Compound & Space group & Functional & Formation energy [eV/atom] \\
\hline
Mg2Al2O5 & Ima2 & r2SCAN meta-GGA & -3.05 \\
Sc₂Te₃ & P3̄m1 & PET-MAD-S 1.6+D3(BJ) (machine-learned potential) & -1.40 \\